Calculated properties

[PBEsol] RbAgMg2Sb2 (rubidium silver magnesium antimonide) (space group P4mm, tetragonal) (remark: doubtful: the cell and its end members may not have kept one structure): energy of mixing from RbMgSb and AgMgSb in the P4/nmm structure = 56.55 meV/atom